Calculated properties

We ran ωB97M-V/SMD//B3LYP-D4 with no outer waters on the aqueous conversion of [Mn(C2H3O2)(H2O)4]⁺ (distorted octahedral, sextet, ligand bound by 2 carboxyl O) to [Mn(C2H3O2)(H2O)5]⁺ (octahedral, sextet, ligand bound by 1 carboxyl O) (balanced by liquid water; ligand, in any protonation state: acetate) (remark: not checked against measurements) and found that its standard Gibbs energy change at 25 °C is 2.9 kJ/mol.
We ran ωB97M-V/SMD//B3LYP-D4 with 12 explicit outer waters and a learned potential's vibrations on the aqueous conversion of [Co(C2HO4)(H2O)5]⁺ (octahedral, quartet, ligand bound by 1 carboxyl O, protonated at carboxyl O) to [Co(C2HO4)(H2O)4]⁺ (octahedral, quartet, ligand bound by 2 carboxyl O, protonated at carboxyl O) (balanced by liquid water; ligand, in any protonation state: oxalate) (remark: not checked against measurements; unsure by about 10 kJ/mol) and found that its standard Gibbs energy change at 25 °C is 2.0 kJ/mol.
We ran r²SCAN-D4/SMD//B3LYP-D4 with no outer waters on the aqueous conversion of [Ni(C3H2O4)2(H2O)2]²⁻ (octahedral, triplet, ligand bound by 4 carboxyl O) to [Ni(C3H2O4)2]²⁻ (square planar, singlet, ligand bound by 4 carboxyl O) (balanced by liquid water; ligand, in any protonation state: malonate) (remark: not checked against measurements) and found that its standard Gibbs energy change at 25 °C is 50.4 kJ/mol.
We ran PBE0-D3(BJ)/SMD//B3LYP-D4 with no outer waters on the aqueous-phase transformation of octahedral [AlF2(OH)(H2O)3] into trigonal bipyramidal [AlF2(OH)(H2O)2] (both singlets) (balanced with H2O(l)) (remark: not checked against measurements) and found that its standard Gibbs energy change at 25 °C is -14.4 kJ/mol.
We ran LC-ωPBE-D3(BJ)/SMD//B3LYP-D4 with no outer waters on the aqueous conversion of [Y(C4H4O6)(H2O)5]⁺ (dodecahedral, singlet, ligand bound by 1 alcohol OH and 2 carboxyl O, protonated at alcohol O and coordinated alcohol O) to [Y(C4H4O6)(H2O)6]⁺ (dodecahedral, singlet, ligand bound by 1 alcohol OH and 1 carboxyl O, protonated at alcohol O and coordinated alcohol O) (balanced by liquid water; ligand, in any protonation state: L-tartrate) (remark: not checked against measurements) and found that its standard Gibbs energy change at 25 °C is 30.8 kJ/mol.
We ran LC-ωPBE-D3(BJ)/SMD//B3LYP-D4 with no outer waters on the aqueous conversion of [ReO3(HO2)(H2O2)(H2O)] (distorted octahedral, singlet, ligand bound by 1 O and 1 OH, protonated at O ×2 and coordinated O) to [ReO2(HO2)(O2)] (trigonal bipyramidal, singlet, ligand bound by 3 O, protonated at O) (balanced by liquid water; ligand, in any protonation state: peroxide) (remark: not checked against measurements) and found that its standard Gibbs energy change at 25 °C is -22.9 kJ/mol.
When the aqueous conversion of [WO2(C3H3O4)2(H2O)] (distorted octahedral, singlet, ligand bound by 3 carboxyl O, protonated at carboxyl O ×2) to [WO2(C3H3O4)2] (octahedral, singlet, ligand bound by 4 carboxyl O, protonated at carboxyl O ×2) (balanced by liquid water; ligand, in any protonation state: malonate) is calculated with PBE0-D3(BJ)/SMD//B3LYP-D4 with no outer waters (remark: not checked against measurements), the standard Gibbs energy change at 25 °C is -13.2 kJ/mol.
We ran r²SCAN-D4/SMD//B3LYP-D4 with no outer waters on the aqueous conversion of [Zn(C3H4N2)(OH)(H2O)3]⁺ (trigonal bipyramidal, singlet, ligand bound by 1 ring N, protonated at ring N) to [Zn(C3H4N2)(OH)(H2O)2]⁺ (tetrahedral, singlet, ligand bound by 1 ring N, protonated at ring N) (balanced by liquid water; ligand, in any protonation state: pyrazole) (remark: not checked against measurements) and found that its standard Gibbs energy change at 25 °C is 3.0 kJ/mol.
We ran LC-ωPBE-D3(BJ)/SMD//B3LYP-D4 with no outer waters on the aqueous conversion of [Ca(C6H4O2)(H2O)6] (capped octahedral, singlet, ligand bound by 1 phenolic O) to [Ca(C6H4O2)(H2O)5] (capped trigonal prismatic, singlet, ligand bound by 2 phenolic O) (balanced by liquid water; ligand, in any protonation state: catecholate) (remark: not checked against measurements) and found that its standard Gibbs energy change at 25 °C is 3.3 kJ/mol.
We ran ωB97M-V/SMD//B3LYP-D4 with no outer waters on the aqueous conversion of [Mn(OH)3(H2O)3] (octahedral, quintet) to [Mn(OH)3(H2O)] (square planar, quintet) (balanced with H2O(l)) (remark: not checked against measurements) and found that its standard Gibbs energy change at 25 °C is 17.5 kJ/mol.
We ran ωB97M-V/SMD//B3LYP-D4 with no outer waters on the aqueous conversion of [Ni(C6H5O2)(H2O)4]⁺ (octahedral, triplet, ligand bound by 1 phenolic O and 1 phenolic OH, protonated at coordinated phenolic O) to [Ni(C6H5O2)(H2O)5]⁺ (octahedral, triplet, ligand bound by 1 phenolic O, protonated at phenolic O) (balanced by liquid water; ligand, in any protonation state: catecholate) (remark: not checked against measurements) and found that its standard Gibbs energy change at 25 °C is 15.6 kJ/mol.
We ran PBE0-D3(BJ)/SMD//B3LYP-D4 with no outer waters on the aqueous conversion of [MoO2(C3H2O4)(OH)(H2O)]⁻ (distorted octahedral, singlet, ligand bound by 2 carboxyl O) to [MoO3(C3H3O4)]⁻ (tetrahedral, singlet, ligand bound by 1 carboxyl O, protonated at carboxyl O) (balanced by liquid water; ligand, in any protonation state: malonate) (remark: not checked against measurements) and found that its standard Gibbs energy change at 25 °C is -4.5 kJ/mol.
When the octahedral-to-trigonal-bipyramidal coordination change from singlet [ZnBr(H2O)5]⁺ to singlet [ZnBr(H2O)4]⁺ in water (balanced with H2O(l)) is calculated with ωB97M-V/SMD//B3LYP-D4 with no outer waters (remark: not checked against measurements), the standard Gibbs energy change at 25 °C is -1.9 kJ/mol.
We ran LC-ωPBE-D3(BJ)/SMD//B3LYP-D4 with no outer waters on the aqueous conversion of [Pb(NH3)3(H2O)2]²⁺ (roughly square pyramidal, singlet) to [Pb(NH3)3]²⁺ (trigonal pyramidal, singlet) (balanced by liquid water) (remark: not checked against measurements) and found that its standard Gibbs energy change at 25 °C is -12.3 kJ/mol.
We ran PBE0-D3(BJ)/SMD//B3LYP-D4 with no outer waters on the aqueous conversion of [InI(H2O)5]²⁺ (octahedral, singlet) to [InI(H2O)6]²⁺ (pentagonal bipyramidal, singlet) (balanced with H2O(l)) (remark: not checked against measurements) and found that its standard Gibbs energy change at 25 °C is 22.2 kJ/mol.
We ran PBE0-D3(BJ)/SMD//B3LYP-D4 with no outer waters on the aqueous conversion of [Zr(C2F3O2)(OH)3(H2O)2] (distorted octahedral, singlet, ligand bound by 1 carboxyl O) to [Zr(C2F3O2)(OH)3(H2O)3] (pentagonal bipyramidal, singlet, ligand bound by 1 carboxyl O) (balanced by liquid water; ligand, in any protonation state: trifluoroacetate) (remark: not checked against measurements) and found that its standard Gibbs energy change at 25 °C is 44.4 kJ/mol.
We ran LC-ωPBE-D3(BJ)/SMD//B3LYP-D4 with no outer waters on the aqueous conversion of [SrCl(H2O)7]⁺ (square antiprismatic, singlet) to [SrCl(H2O)6]⁺ (pentagonal bipyramidal, singlet) (balanced with H2O(l)) (remark: not checked against measurements) and found that its standard Gibbs energy change at 25 °C is -4.1 kJ/mol.
We ran PBE0-D3(BJ)/SMD//B3LYP-D4 with no outer waters on the aqueous conversion of [WO2(C2H4NO2)(OH)(H2O)] (distorted octahedral, singlet, ligand bound by 1 amine N and 1 carboxyl O) to [WO2(C2H5NO2)(OH)2] (trigonal bipyramidal, singlet, ligand bound by 1 carboxyl O, protonated at amine N) (balanced by liquid water; ligand, in any protonation state: glycinate) (remark: not checked against measurements) and found that its standard Gibbs energy change at 25 °C is -3.8 kJ/mol.
We ran r²SCAN-D4/SMD//B3LYP-D4 with no outer waters on the aqueous conversion of [Zn(NCS)(H2O)5]⁺ (octahedral, singlet, ligand bound by 1 N) to [Zn(NCS)(H2O)4]⁺ (trigonal bipyramidal, singlet, ligand bound by 1 N) (balanced by liquid water; ligand, in any protonation state: thiocyanate) (remark: not checked against measurements) and found that its standard Gibbs energy change at 25 °C is 4.6 kJ/mol.
We ran LC-ωPBE-D3(BJ)/SMD//B3LYP-D4 with no outer waters on the aqueous conversion of [MoO(O2)2(OH)]⁻ (roughly pentagonal pyramidal, singlet, ligand bound by 4 O) to [MoO(O2)2(OH)(H2O)]⁻ (pentagonal bipyramidal, singlet, ligand bound by 4 O) (balanced by liquid water; ligand, in any protonation state: peroxide) (remark: not checked against measurements) and found that its standard Gibbs energy change at 25 °C is 10.1 kJ/mol.
We ran PBE0-D3(BJ)/SMD//B3LYP-D4 with no outer waters on the aqueous conversion of [Fe(CN)2(H2O)4]⁺ (octahedral, sextet, ligand bound by 2 C) to [Fe(CN)(HCN)(OH)(H2O)3]⁺ (octahedral, sextet, ligand bound by 1 C and 1 N, protonated at C) (balanced by liquid water; ligand, in any protonation state: cyanide) (remark: not checked against measurements) and found that its standard Gibbs energy change at 25 °C is -6.3 kJ/mol.
When the aqueous conversion of [Sb(C2H6O7P2)(OH)(H2O)] (seesaw, singlet, ligand bound by 2 phosphoryl O, protonated at alcohol O and phosphoryl O ×2) to [Sb(C2H5O7P2)(H2O)2] (square pyramidal, singlet, ligand bound by 1 alcohol O and 2 phosphoryl O, protonated at phosphoryl O ×2) (balanced by liquid water; ligand, in any protonation state: 1-hydroxyethane-1,1-diphosphonate) is calculated with LC-ωPBE-D3(BJ)/SMD//B3LYP-D4 with no outer waters (remark: not checked against measurements), the standard Gibbs energy change at 25 °C is 8.6 kJ/mol.
We ran r²SCAN-D4/SMD//B3LYP-D4 with no outer waters on the aqueous conversion of [CrCl2(H2O)3] (square pyramidal, quintet) to [CrCl2(H2O)4] (octahedral, quintet) (balanced by liquid water) (remark: not checked against measurements) and found that its standard Gibbs energy change at 25 °C is 12.8 kJ/mol.
When the aqueous conversion of [HfF(H2O)7]³⁺ (dodecahedral, singlet) to [HfF(H2O)6]³⁺ (pentagonal bipyramidal, singlet) (balanced with H2O(l)) is calculated with r²SCAN-D4/SMD//B3LYP-D4 with no outer waters (remark: not checked against measurements), the standard Gibbs energy change at 25 °C is 16.5 kJ/mol.